With r2SCAN, we obtain for an O atom (bonded to 2 In and 1 Zn; 2.64 Å from the defect) at interstitial H (charge -1; as H on metal; nearest metals Ga at 1.6 Å, Zn at 2.0 Å, Ga at 2.7 Å, Ga at 2.8 Å and Zn at 3.0 Å) in InGaZnO<sub>4</sub> quenched into the amorphous state at 3 K ps⁻¹ (remark: such values missed their lab check; a learned potential made the glass; usually not the lowest form at this charge) a ¹⁷O C_Q of 4.38 MHz and an asymmetry η<sub>Q</sub> of the quadrupole coupling tensor of 0.59.

With RPBE//rev-vdW-DF2, we obtain for the decomposition of surface-bound C<sub>2</sub>H<sub>2</sub> to 2 surface-bound CH fragments on the Ir(111) facet (remark: not checked against measurements) an energy change of the surface reaction, each species adsorbed on its own of -0.58 eV.